DFT results

Crystal, System, Theory, Remark, Result
"Si2N2O (amorphous, surface groups per nm²: 1.7 NH2, 3.4 OH, 3.4 NH)", "etch step (*NH)(*O)SiF2 + HF(g) → (*NH)SiF3 + *OH (HF breaking the Si-O back bond, with a neighbouring group of the surface as the proton's relay; once the site has reacted with 1 HF), reactive Si, pre-reaction bond lengths F 1.58, F 1.60, O 1.62, N 1.68 Å, 1.62 Å bond broken, 1.18 nm² supercell", r2SCAN+rVV10, "its edge-sharing tetrahedra may be unusually reactive; one patch of a glass that a learned potential made; one site of one small amorphous model; the surface is metastable, as it has a lower form", d(Si–F) of the new bond in the product 1.58 Å; d(N–H) of the new bond in the product 1.01 Å; d(O–H) of the new bond in the product 1.00 Å
Si(100)-(2×1):Br with one Br per dimer atom, "etch step (*Si)2SiBr2 + HF(g) → (*Si)SiBr2F + *SiH (HF breaking the Si-Si back bond; once the site has reacted with 1 Br2), 1.18 nm² supercell", r2SCAN+rVV10, includes the strain of a crowded layer; one ligand starts as a bridge to another atom, d(Si–F) of the new bond in the product 1.62 Å; d(Si–H) of the new bond in the product 1.50 Å
"slab of Si0.5Ge0.5(100) with OH and H bonded to the Si and Ge atoms of each dimer, respectively, on alternating sides of the row", "etch step (*GeH)(*Si)2Si(OH) + HF(g) → (*GeH)(*Si)2SiF + H2O(g) (HF replacing OH), central Si, starting bonds to O/Si/Si/Ge = 1.66/2.35/2.36/2.47 Å, dissociation of the 1.66 Å bond, 1.22 nm² per cell", r2SCAN+rVV10, one random arrangement of the alloy, d(Si–F) of the new bond in the product 1.62 Å